Simulation summary

Within r2SCAN+U, LaTi6O12 (Cm) is found to have a net magnetic moment μ of 0.16 μ_B/atom.

Within r2SCAN+U, LaMnO4 (P21/c, No. 14) is found to have a C44 of 37.2 GPa, a C55 of 29.6 GPa, a C66 of 33.6 GPa, a C15 of 1.4 GPa, a C25 of -10.8 GPa and a C35 of -5.0 GPa.